Calculated properties

an As-substituted Si dangling-bond center (two C and one N back-bond neighbors) near the interface of nitrided SiO2 with the (11-20) face of 4H-SiC (0.7 Å on the 4H-SiC side of interface 2) was studied in hybrid DFT (HSE06) (remark: one site in one model), where its spin-only total magnetic moment of the supercell, charge state 0 equals 0.00 μ_B, its nearest-neighbor distance of the As atom, to N, charge state 0 equals 1.920 Å and its Q(As) from IAO analysis, charge state 0 equals 0.72 e.

Within ωB97X-D3(BJ), the gas-phase protolysis MoOF4 + H2O2 → MoO(OOH)F3 + HF is found to have a length of the reacting Mo–F bond in the first reactant of 1.84 Å, a MBO of the reacting Mo–F bond in reactant 1 of 0.90, a Hirshfeld charge of Mo in the first reactant of 1.13 e, a length of the reacting H–O bond in the second reactant of 0.97 Å and a MBO of the reacting H–O bond in reactant 2 of 0.98.

The band of the O-H stretch of OH bonded to Si (one mode per cell) at the reacting site after the step Mg-O-H* + HfCl4 → Mg-O-HfCl3* + HCl (earlier: MgCp2 binds at O-H and loses Cp as CpH, then H2O replaces the grafted group's Cp with OH, releasing CpH) on low-cristobalite SiO2(101) (single-silanol coverage: 4.9 nm⁻²) (A_cell = 1.6 nm²) was studied in rev-vdW-DF2 (remark: not checked against measurements; the product may have lower forms), where its surface-normal component of the infrared intensity per cell equals 38 km/mol.

Within ωB97M-V/SMD//B3LYP-D4, the aqueous cleavage of the Ge-Si bond of Ge(SiH3)(OH)2-SiH3 (a cluster model of SiGe) by water (2 further explicit waters, in pure water, direct path with no adduct) (remark: this method missed its lab check; ωB97M-V's barriers for Ge and SiGe are far above those from measured etch rates) is found to have an activation free energy at 25 °C (largest rise from the reactants or any earlier minimum) of 163.8 kJ mol⁻¹ and a log₁₀(k_TST/s⁻¹) per bond (pure H₂O, 25 °C) of -15.9.

Within RPBE at r2SCAN's lattice, a defect pair of an interstitial H atom and interstitial O in polar orthorhombic HfO2 [Pca21] (charge -3, C1 symmetry, local vibrational mode: the 2nd highest of 4) is found to have a harmonic wavenumber for a supercell of 96 lattice sites with single-k-point sampling of 1267 cm-1.

An O atom (bonded to 3 In; 2.71 Å from the defect) at an O vacancy holding one H (charge -1; as H on metal; the missing O was bonded to 4 In; nearest metals In at 1.9 Å, In at 2.2 Å, In at 2.4 Å, In at 2.4 Å and In at 3.4 Å) in In2O3 with an amorphous structure was studied in DFT (r2SCAN) (remark: not checked against measurements; a learned potential made the glass; it may ionize in a larger cell; metals trap two of the electrons, and in HSE06 such forms are almost never as stable as charge +1; includes a lasting rearrangement of the glass; without the cell's charged background, about 0.2 eV higher per unit of positive charge; with the core hole its sign may differ), where its initial-state O 1s core-level binding energy shift relative to the O average in the defect-free film equals -0.40 eV and its initial-state O 1s core-level binding energy shift relative to the same atom in the defect-free structure equals 0.07 eV.

Mg_Zn–Mg_Zn pair at the 180° (21-30) domain wall in wurtzite ZnO (IDB* model, kink interval 2½ cells, step mechanism: kink motion, charge: 0, sites: (0.333, 0.667, 0) and (-0.667, -0.333, 0) in nonpolar parent cell coordinates, wall area per defect: 89 Å²) was studied in HSE06 on r2SCAN+rVV10 geometries (remark: not checked against measurements), where its binding energy between defect and domain wall, E_b > 0 for attraction equals 0.025 eV and its abs(E_domain 1 − E_domain 2) of the defect equals 0.000 eV.

Within optB86b-vdW on r2SCAN geometries, a Cd-on-Ni substitution in NiSi [Pnma] (element-rich limits at μ_i = μ_i(pure element) or where a vacancy formation energy reaches zero, other compounds neglected) (remark: not checked against measurements) is found to have a defect formation energy of dissolved Cd, Ni-rich chemical potentials, bulk Cd reference of 3.44 eV and a defect formation energy of dissolved Cd, Si-rich chemical potentials, bulk Cd reference of 2.46 eV.

the reaction Si(SiH3)(OH)2-SiH3 + OH⁻ (Si-Si cleavage, aqueous, Si cluster model) (1 further explicit water, etchant at 1 mol/L, associative path) was studied in r2SCAN-D4/SMD//B3LYP-D4 (remark: this method missed its lab check; with so few waters the separated reactants lie too high, so the etchant seems too reactive), where its ΔG of the reactant complex vs. separated reactants (25 °C) equals -37.4 kJ mol⁻¹, its free energy of TS1 with respect to the isolated reactants at 25 °C (Si–O formation with 2 H transfers) equals 6.2 kJ mol⁻¹, its ΔG of the first intermediate (adduct) vs. separated reactants at 25 °C equals -22.9 kJ mol⁻¹, its ΔG_TS2 (Si-Si breaking, T = 25 °C, relative to the free reactants) equals -13.2 kJ mol⁻¹, its Gibbs free energy of the second intermediate (bond cleaved, new group on the central atom) relative to the separated reactants at 25 °C equals -50.6 kJ mol⁻¹ and its free energy of the H-transfer transition state TS3 relative to the isolated reactants at 25 °C equals -50.2 kJ mol⁻¹.

A Ga atom (neighbours O at 1.83, 1.83 and 1.85 Å; H at 1.61 Å; nearest metal Zn at 2.89 Å; 1.61 Å from the defect) at an O vacancy holding two H (charge +2; as one H on metal and a hydroxyl; the missing O was bonded to 1 Ga and 3 Zn; nearest metals Ga at 1.8 Å, Zn at 1.9 Å, Zn at 2.5 Å, Ga at 3.2 Å and Zn at 3.2 Å) in amorphous gallium zinc oxide with an atomic Ga:Zn ratio of 1:5 was studied in LAK ΔSCF on r2SCAN geometries (remark: not checked against measurements; a learned potential made the glass; without the cell's charged background, about 0.2 eV higher per unit of positive charge), where its Ga 2p core-level shift (CLS) from the mean Ga binding energy in the pristine film equals 0.39 eV.

Within binary-encounter-Bethe (BEB) theory on G0W0 levels//ωB97X-D3(BJ), gaseous MoCl5(NH2) (name: amidopentachloromolybdenum) (remark: not checked against measurements) is found to have a total electron-impact ionization cross section at 12 eV of 0.695 Å², a total electron-impact ionization cross section at 15 eV of 4.11 Å², a total electron-impact ionization cross section at 20 eV of 10.4 Å², a total electron-impact ionization cross section at 30 eV of 18.3 Å², a total electron-impact ionization cross section at 50 eV of 24.4 Å² and a total electron-impact ionization cross section at 70 eV of 25.4 Å².

Within DD-RSH-CAM, an interstitial Si atom in ordered GeSe0.75S0.25 [P-1] (alloy with ordered site occupancies) (remark: a charge may not be stable; a lower state may be missing; this method missed its lab check) is found to have a (4+/2+) level relative to the valence band maximum of 0.13 eV and a (4+/2+) level's depth below the conduction band minimum of 1.28 eV.

the ScBr3···HN(CH3)2 reactant complex on the gas-phase protonolysis pathway to Sc(N(CH3)2)Br2 + HBr (total electron spin 0) was studied in ωB97X-D3(BJ), where its entropy change from the isolated reactants at 298 K and 1 bar equals -163.0 J/(mol K) and its net charge of the first reactant fragment from Hirshfeld population analysis equals -0.33 e.

Within RPBE//rev-vdW-DF2, HI* → H* + I* on Cl-precovered Ru(0001) (6.9 Cl/nm²) (lateral cell area: 1.02 nm²) (remark: the clean surface's value is doubtful) is found to have a transition-state destabilisation relative to the clean surface, both energies referenced to the gas (positive = less stable) of 1.02 eV.

Cleavage on the (0001) plane of Ti2AlC [P63/mmc] (MAX-phase structure, cut between atomic planes 2.28 Å apart, with Ti outermost on one side and Al on the other) was studied in DFT (r2SCAN) (remark: r2SCAN probably overstates the clean faces' magnetism), where its rigid-body separation energy E_sep at a crack opening of 1.05 Å equals 2.184 J/m2, its rigid-body separation energy E_sep at a crack opening of 1.4 Å equals 2.952 J/m2, its rigid-body separation energy E_sep at a crack opening of 1.9 Å equals 3.456 J/m2, its rigid-body separation energy E_sep at a crack opening of 2.6 Å equals 3.759 J/m2, its rigid-body separation energy E_sep at a crack opening of 3.6 Å equals 3.900 J/m2 and its unrelaxed cleavage energy at full separation equals 3.949 J/m2.

Within r2SCAN+rVV10, the etch step (*Si)3Si(OCH3) + H2O(g) → (*Si)2Si(OCH3)(OH) + *SiH (H2O breaking the Si-Si back bond) on H-terminated Si(111) (one H per surface Si atom) (1.15 nm² slab model) is found to have a Si-O distance at the transition state (a bond that the reaction forms) of 1.82 Å, a Si-H distance at the transition state (a bond that the reaction forms) of 1.82 Å, an oxygen–hydrogen separation in the transition state for the bond that breaks of 1.13 Å, a TS bond distance of the Si–Si bond cleaved in the reaction of 3.11 Å and a ν_imag(TS) (lower bound) of 647 cm-1.

the aq. reaction producing SiHF3 + SiF(OH)3 from HF + Si(OH)3(SiF3) (1 M undissociated species in pure water, implicit solvent only) was studied in ωB97M-V/SMD//B3LYP-D4 (remark: checked against only a few measurements; the continuum hydrates HF too weakly), where its Gibbs free energy of reaction at 25 °C equals -172.8 kJ mol⁻¹ and its electronic reaction energy equals -162.4 kJ mol⁻¹.

Within rev-vdW-DF2, Al(CH3)2 on Al/Ni-terminated NiAl(110) with 5.3 preadsorbed CH3 per nm² (lateral cell area: 0.94 nm²) is found to have a shortest interfacial Al–Ni bond, adsorbate Al to surface Ni of 2.42 Å, a shortest Al-Al bond length at the adsorbate/surface interface of 2.97 Å, an Al–C bond length in the adsorbate of 2.00 Å and a r_max(C–H), adsorbate-internal bonds of 1.11 Å.

Within HSE06 on r2SCAN+rVV10 geometries, Sr-site-substituted SrTiO3 in the perovskite structure (4 Ca per 8 f.u.) (disorder represented by one quasirandom cell (P1), (111) film with both in-plane strains at -2%) (remark: not checked against measurements) is found to have a calculated energy gap of 3.70 eV.

Within r2SCAN+rVV10, a neutral As atom on Si's site in clean 2×1 Si(001) with all top-layer sites occupied by germanium (lateral cell area of 2.36 nm²) (remark: this method missed its lab check; may include the trapping of the dopant's carrier; the reference's carrier lies at the surface, so it depends on that one's depth) is found to have a segregation energy to the 2nd atomic layer from the 9th (negative = energetically favored) of -0.55 eV.

A free-standing 2.05 nm diameter [100] nanowire of TaP [I41md] (70 atoms per repeat, as Ta35P35) was studied in PBEsol on rescaled r2SCAN geometries (remark: this method missed its lab check on elements' work functions; partly reconstructed from the ideal cut), where its WF equals 4.19 eV.

Within DFT (PBEsol), interstitial N at the coincidence interface of C54 TiSi2(001) with N-terminated TiN(111) (one solute atom per 1.38 nm², matched at 7:19 surface cells, rotated by 4.2°, TiN strained by -3.1% and -3.6%, with a the shortest axis and c the longest) (remark: the same calculation in r2SCAN missed its lab check; an idealized interface, with no sites tried inside the TiN; may depend strongly on the coverage; the conductor would break within itself first; the fracture surfaces are metastable) is found to have an effect of solute on work of separation, per solute atom, Rice-Wang (positive = cohesion-enhancing, negative = embrittling), TiSi2-side fracture surface carrying the solute of -1.12 eV.

Pca2₁ HfO2 with La on 6.25% and Nb on 6.25% of the cation sites (epitaxially strained to the (001) plane of the polar phase at -2% biaxial strain, in its own lowest-energy orientation, single Hf28La2Nb2O64 SQS) was studied in r2SCAN+rVV10 (remark: not checked against measurements), where its short lattice constant of the pseudocubic cell equals 4.957 Å, its b_pc (a_pc ≤ b_pc ≤ c_pc) equals 5.152 Å and its longest edge of the pseudocubic cell equals 5.277 Å.

Within harmonic transition-state theory on optB88-vdW//rev-vdW-DF2, the reaction CO* → C* + O* on Ru/Si-terminated CsCl-type RuSi(110) precovered with 14.4 Si per nm² (lateral cell area: 0.97 nm²) (remark: the same calculation in rev-vdW-DF2 missed its lab check on clean surfaces' barriers; the surface itself rearranges) is found to have a log10 of the reverse rate constant in s⁻¹ at 300 °C, per site at unit coverages of -15.6 and a log10 of the reactive sticking coefficient at 300 °C of -7.8.

A Pt-on-Al substitution in wurtzite AlN (charge 0, spin 3/2, about C3v symmetry, nucleus: Pt with 4 N at 2.09 to 2.10 Å, part of the defect and with the most spin) was studied in DD-PBE0 on HSE06 geometries, where its atomic spin population (Voronoi partitioning) equals 1.519 electrons.

A Mo-on-Si substitution in 4H-SiC (4H polytype, charge -1, spin 3/2, on the quasi-cubic site of Si, about Cs symmetry, nucleus: Si with 4 C at 1.83 to 1.89 Å, 3.12 Å from the atom with the most spin, mean of 2 alike) was studied in hybrid DFT (HSE06) (remark: the isotropic part lacks core polarization), where its isotropic ²⁹Si hyperfine parameter A_iso equals -12.4 MHz and its b(²⁹Si) (A∥ = a + 2b) equals -0.87 MHz.

Within harmonic transition-state theory on optB88-vdW//rev-vdW-DF2, the reaction MoCp(CO)2(NO)* → Mo(cyclo[CCHCHCHCH])(CO)2(NO)* + H* on Mo(111) (remark: the same calculation in rev-vdW-DF2 missed its lab check on barriers; an adsorbate's ring lies on the surface, and has nearly left its metal; the barrier may be too low, as DFT didn't follow the whole path; it probably has a faster way to split) is found to have a log₁₀ of the forward rate constant k_f (s⁻¹) at 200 °C of 4.6, a log₁₀ of the forward rate constant k_f (s⁻¹) at 300 °C of 6.3 and a log₁₀ of the forward rate constant k_f (s⁻¹) at 400 °C of 7.4.

Within r2SCAN+rVV10, an Ir-on-Sb substitution in BiSbTe3 [P2/m] (alloy with ordered site occupancies) is found to have a r_min(Ir–Te), charge state q = 0 of 2.71 Å and an Ir dopant offset from the lattice site at q = 0 of 0.26 Å.

Within transition-state theory on PBEsol with r2SCAN+rVV10's prefactor, a single Bi adatom at an A step (with a square microfacet) of Ag(111) (remark: the same calculation in r2SCAN+rVV10 missed its lab check on barriers) is found to have a k_hop,down per path (T = 25 °C) of 17 s⁻¹, a k_hop,down per path (T = 100 °C) of 2500 s⁻¹, a k_hop,down per path (T = 250 °C) of 750000 s⁻¹ and a k_hop,down per path (T = 400 °C) of 1.8e+07 s⁻¹.

CH3CH2I* → CH3CHI* + H* on Ir(111) precovered with 4.8 I/nm² (lateral cell area: 1.03 nm²) was studied in optB88-vdW//rev-vdW-DF2 (remark: not checked against measurements; an adsorbed state may be short-lived), where its ΔE_r (each adsorbed species calculated separately) equals 0.19 eV.

Within r2SCAN with semicore states, a Ga atom (bonded to 4 O at 1.83 to 1.89 Å) in amorphous Ga-Zn oxide (Ga:Zn = 5:1) (defect-free, quenched sample 8) (remark: such values missed their lab check; a learned potential made the glass) is found to have a ⁷¹Ga quadrupolar coupling constant C_Q of -8.7 MHz.

Within DD-PBE0 on HSE06 geometries, a defect pair of a Ca-on-Ga substitution and an In-on-Ga substitution in wurtzite GaN [P63mc] (charge 0, spin 1/2, about C1 symmetry, nucleus: Ca with 4 N at 2.20 to 2.26 Å, part of the defect, 2.26 Å from the atom with the most spin) (remark: the isotropic part lacks core polarization) is found to have an isotropic hyperfine coupling constant a_iso of ⁴³Ca of -5.81 MHz and an anisotropic ⁴³Ca hyperfine constant b (A∥ = a + 2b) of -6.99 MHz.